Simulation summary

crystal  space group  method  atomic volume [Å³/atom]
monoclinic Ba3CuO9Sb2  C2/m, monoclinic  DFT (r2SCAN)  13.7
Sc3OsO  Cmcm  DFT (r2SCAN)  16.0
Zr4IrPd  P4/mcc  DFT (r2SCAN)  20.2
orthorhombic Ga3Rh2Y  Cmcm, orthorhombic  DFT (r2SCAN)  17.2
triclinic AlBr3ClCu  P1, triclinic  r2SCAN+rVV10  26.7
orthorhombic CuIr3Ti4  Fmmm, orthorhombic  DFT (r2SCAN)  14.7
monoclinic Br2Cu3F6Re  C2/m, monoclinic  DFT (r2SCAN)  17.6
triclinic Au2BaSSe3Si  P1, triclinic  r2SCAN+rVV10  26.2
MnCu5Zn8  C2  DFT (r2SCAN)  13.5
monoclinic BiGaTe  Cm, monoclinic  r2SCAN+rVV10  34.9
monoclinic La3PTe2  C2/c, monoclinic  r2SCAN+rVV10  31.6
orthorhombic CsGaH2  Pnma, orthorhombic  DFT (r2SCAN)  22.4